DFT results

the sodium sulfide (111)/molybdenum diselenide (0001) interface was studied in r²SCAN+rVV10 with HSE06 band edges, where its band offset VBM(Na$_{2}$S) − VBM(MoSe$_{2}$) equals 0.449 eV and its band offset CBM(Na$_{2}$S) − CBM(MoSe$_{2}$) equals 2.63 eV. NbGe2 on Ge(001) was studied in r²SCAN, where its interface energy equals 1.09 J/m2. Mo(110) on LaOBr(001) (matlockite structure) was studied in r²SCAN+rVV10 (remark: this method failed a lab check: a work of adhesion's change between two substrates), where its work of interfacial separation per unit area equals 0.620 J/m2, its adhesion work (no more than twice the surface energy of the metal) equals 0.622 J/m2 and its equilibrium wetting angle θ$_{eq}$ equals 145 deg. P63/mmc Zr(0001) on P-3m1 Nd2O2S(0001) was studied in r²SCAN+rVV10 with HSE06 band edges (remark: this method failed a lab check: a barrier's change between two metals on one substrate; 4f levels left out), where its n-SBH equals 0.696 eV and its p-SBH equals 3.20 eV. Within r²SCAN with HSE06 band edges, a copper/cadmium telluride (110) Schottky contact (remark: this method failed a lab check: a barrier's change between two contacts on one III–V crystal; this method failed a lab check: a barrier's change between two nitrides or other such compounds on Si or Ge) is found to have an n-SBH of 0.139 eV and a p-SBH of 1.10 eV. Experiment gives Cu on CdTe a Schottky barrier for electrons of 0.82 eV (300 K, n-type, highest reported value) and a Schottky barrier for holes of 0.95 eV. Within r²SCAN+rVV10, aluminum(111)/aluminum antimonide (110) (remark: this method failed a lab check: work of separation) is found to have an interface separation energy of 0.894 J/m2. Pm-3m LuMg(100) on I4/mmm Ba2SnO4(001) was studied in r²SCAN+rVV10, where its closest atomic contact across the interface equals 2.04 angstrom and its dipole potential step across the interface equals 2.67 eV. Within HSE06 + SOC, the In$_{0.5}$Ga$_{0.5}$P$_{0.9375}$Sb$_{0.0625}$/gallium arsenide heterojunction, coherently strained to (001)-oriented GaAs is found to have a band offset CBM(GaAs) − CBM(In$_{0.5}$Ga$_{0.5}$P$_{0.9375}$Sb$_{0.0625}$) of -0.112 eV, a band offset VBM(In$_{0.5}$Ga$_{0.5}$P$_{0.9375}$Sb$_{0.0625}$) − VBM(GaAs) of -0.206 eV, a theoretical band gap E$_{g}$ of In$_{0.5}$Ga$_{0.5}$P$_{0.9375}$Sb$_{0.0625}$ of 1.62 eV and a theoretical band gap E$_{g}$ of GaAs of 1.30 eV. a diplatinum silicide/indium arsenide (100) Schottky contact was studied in r²SCAN with HSE06 band edges (remark: this method failed a lab check: a barrier's change between two contacts on one III–V crystal; this method failed a lab check: a barrier's change between two nitrides or other such compounds on Si or Ge), where its n-SBH equals -0.200 eV and its p-SBH equals 0.449 eV. the ScNi$_{2}$(111)/praseodymium oxychloride (001) contact was studied in r²SCAN+rVV10 with HSE06 band edges (remark: this method failed a lab check: a barrier's change between two metals on one substrate; 4f levels left out), where its n-SBH equals 1.55 eV and its p-SBH equals 4.35 eV. Within HSE06 + SOC, AlAs/GaAs on In0.125Al0.875As(001) is found to have a band offset CBM(GaAs) − CBM(AlAs) of -0.174 eV, a band offset VBM(AlAs) − VBM(GaAs) of -0.601 eV, a theoretical band gap E$_{g}$ of AlAs of 1.91 eV and a theoretical band gap E$_{g}$ of GaAs of 1.14 eV. When the interface of AlAs with GaAs is measured, the valence band offset is 0.55 eV (in size). When the interface of GaAs with AlAs is measured, the conduction band offset is 0.29 eV (AlAs's edge is the higher, 300 K). P3121 BeF2(10-11) on Fm-3m SrS(100) was studied in r²SCAN+rVV10 with HSE06 band edges, where its band offset VBM(BeF$_{2}$) − VBM(SrS) equals -5.85 eV and its band offset CBM(BeF$_{2}$) − CBM(SrS) equals 1.80 eV. Co$_{2}$FeSi(110)/cobalt disilicide (110) was studied in r²SCAN+rVV10, where its interface separation energy equals 3.73 J/m2, its closest atomic contact across the interface equals 2.41 angstrom and its contact potential across the interface equals 0.0597 eV. Within r²SCAN, the barium bismuth oxide BaBi$_{2}$O$_{4}$ (C2/m) is found to have a ρ$_{calc}$ of 6.82 g/cm3, an energy above the convex hull of competing phases of -28 meV per atom and an atomization energy per atom of 4.37 eV/atom. Within r²SCAN, C16 copper dialuminide(110) is found to have a surface formation energy of 1.17 J/m2. Within HSE06 with r²SCAN's spin-orbit shift, scandium oxybromide/In2Se3-tet bilayer is found to have a theoretical band gap E$_{g}$ of In$_{2}$Se$_{3}$-tet of 1.50 eV and a theoretical band gap E$_{g}$ of ScOBr of 4.83 eV.